First-principles data

Sc2ZrAs2S2 (space group Pmmm) (-3% biaxial strain in the (010) plane) was studied in SevenNet-l3i5 (machine-learned potential), where its volume equals 20.6 Å³/atom.
Within GGA-PBEsol, TaWAl6 (space group P4/mmm) is found to have a volume of 15.2 Å³/atom.
RhCo11 (space group Pmm2) was studied in GGA-PBEsol, where its lattice constant a equals 2.495 Å, its lattice constant b equals 11.98 Å, its lattice constant c equals 4.289 Å, its density equals 9.731 g/cm³, its mean distance to the nearest neighbour equals 2.431 Å and its shortest distance from Co to its first shell of neighbours equals 2.412 Å.
Within GGA-PBE, HgMnSe2 (space group Cm, no. 8) is found to have a magnetic moment of 0.00 μB/atom.